Calculated properties

G₀W₀@r²SCAN (with r²SCAN's spin-orbit coupling added) predicts that Hg$_2$K$_2$Sb$_2$SeTe$_5$ [Pmn2$_1$, No. 31] has a calculated least direct gap by G0W0 with spin-orbit coupling of 1.61 eV and a calculated excess of the least direct gap over the band gap by G0W0 with spin-orbit coupling of 0.00 eV.
r²SCAN predicts that Ni2BeGa [Fm-3m] has a bulk modulus of 188 GPa.
r²SCAN predicts that BiRbSr [Pnma, No. 62] has a density of 4.78 g/cm³, an energy above competing phases of -51 meV/atom and a cohesive energy of 2.49 eV/atom.
r²SCAN+rVV10 predicts that Nb$_2$SiTe$_4$ [P2$_1$/c, No. 14] (temperature: 300) has a lattice thermal conductivity along c at 300 K by the Boltzmann equation in r2SCAN of 18.14 W/(m K).
r²SCAN predicts that Be$_4$Cu [I4/m, No. 87] has an energy of formation of -0.05 eV per atom.
TASK gives Au$_3$Ba$_3$InO$_6$ [R$\bar{3}$m, No. 166] a calculated excess of the least direct gap over the band gap in TASK of 0.25 eV.
r²SCAN gives TiW2Tc [F-43m] an energy of formation of -0.23 eV per atom.
Boltzmann equation in PET-MAD, on a structure that the potential relaxed and DFT didn't gives KNbO$_2$ [P$\bar{6}$m2, No. 187] (temperature: 300) a share of the lattice thermal conductivity that is tunnelling between modes at 300 K by the Boltzmann equation in a learned potential of 0.28 %, a share of the heat-carrying phonons' scattering that is by four-phonon collisions at 300 K by the Boltzmann equation in a learned potential of 10.8 %, a free path beyond which half of the heat is carried at 300 K by the Boltzmann equation in a learned potential of 37.8 nm, a lattice thermal conductivity along a at 300 K by the Boltzmann equation in a learned potential of 39.99 W/(m K), a lattice thermal conductivity along b at 300 K by the Boltzmann equation in a learned potential of 39.99 W/(m K) and a lattice thermal conductivity along c at 300 K by the Boltzmann equation in a learned potential of 12.43 W/(m K).
HSE gives Hf$_2$O$_3$Zr [P$\bar{6}$2m, No. 189] a calculated band gap of 0.26 eV.
r²SCAN's bands fitted to HSE06's (with spin-orbit coupling) gives CuGaHgTe$_4$Zn [I$\bar{4}$, No. 82] (temperature: 600, bands: hse06, carriers: holes, doping: 19) a band gap of the bands used, in HSE06 with spin-orbit coupling of 0.93 eV.
r²SCAN+rVV10 predicts that AcBi$_2$ [P$\bar{1}$, No. 2] has an energy of formation of -0.85 eV per atom.
HSE predicts that HfWRe2N6 [Amm2] (temperature: 300) has a share of the heat-carrying phonons' scattering that is by four-phonon collisions at 300 K by the Boltzmann equation in HSE06 of 1.4 % and a free path beyond which half of the heat is carried at 300 K by the Boltzmann equation in HSE06 of 104.5 nm.